SevenNet-0 (machine-learned potential) gives LaFeC2 in Cc an E_f of -0.30 eV/atom. PET-OMat-S (machine-learned potential) predicts that CrNi3 in P4/mmm has an E_f of 0.02 eV/atom. rMS-RPBEl gives AsPRb2Zn2 in P-6m2 (1 + 1 superlattice) an E_f of -0.38 eV/atom. r²SCAN predicts that TaCo2Al in Fm-3m has an E_f of -0.52 eV/atom. GGA-PBEsol gives CoCu2IrPt2 in C2/m (1 + 1 superlattice) an E_f of 0.01 eV/atom. OFR2 predicts that Au3GaTe4 in I-42m (remark: doubtful: it includes the strain energy of another functional's geometry) has an E_f of -0.10 eV/atom. GGA-PBEsol predicts that Au2InSn in P-6m2 (3 + 3 superlattice) has an E_f of -0.22 eV/atom. AM05 predicts that Y2Si3Ge3 in C2/m (2 + 2 superlattice) (remark: doubtful: it includes the strain energy of another functional's geometry) has an E_f of -0.47 eV/atom. GGA-PBEsol predicts that AgGa3P2Se2 in P-4m2 has an E_f of -0.39 eV/atom. r²SCAN gives MgZn3Hg2S2Se4 in Cm an E_f of -0.76 eV/atom. LDA predicts that AgZr4 in I4/mmm (remark: doubtful: it includes the strain energy of another functional's geometry) has an E_f of -0.05 eV/atom. GGA-PBEsol gives PbCu2O3 in Pmmn an E_f of -0.70 eV/atom. MS-B86bl gives CoPt4Rh in Cmmm (1 + 1 superlattice) (remark: doubtful: it includes the strain energy of another functional's geometry) an E_f of -0.10 eV/atom. r²SCAN gives AgCdCuS4Sn in I-4 an E_f of -0.48 eV/atom. GGA-PBEsol gives PtZnO2 in R-3m an E_f of -0.84 eV/atom. OFR2 predicts that CrVW6 in Pmmm (1 + 1 superlattice) (remark: doubtful: it includes the strain energy of another functional's geometry) has an E_f of -0.01 eV/atom.